{"compound": "Rb2In4O7", "space_group": "P-31m, #162", "method": "r²SCAN", "V/N [Å^3/atom]": 15.7}